DFT results

orthorhombic AlS [Pnnm]; r²SCAN; bulk modulus 39 GPa
TeAsBr [P3m1]; vdW-DF-cx; bulk modulus 37 GPa
cubic TaTi2 [Fd-3m]; r²SCAN; bulk modulus 138 GPa
rhombohedral YOCl; r²SCAN+D3(BJ); bulk modulus 42 GPa
Zn3Hg3Se5Te [P3m1]; Stillinger-Weber (force field); bulk modulus 59 GPa
In3Al2N2Sb3 [R3m]; MACE-MPA-0 (machine-learned potential); bulk modulus 56 GPa
ZrZnInAl [Pmmm]; PBEsol; bulk modulus 105 GPa
triclinic InPS2Se2 [P1]; PET-OMat-S (machine-learned potential); bulk modulus 13 GPa